Computed values

r2SCAN, for the best-conducting or the mean polarisation predicts that CaRhBi2 (Cmcm) (remark: above a zero of ε1 at 1.58 eV that is too damped to count) has an energy of the first plasmon for the polarisation of highest conductivity or averaged over polarisations of 13.47 eV.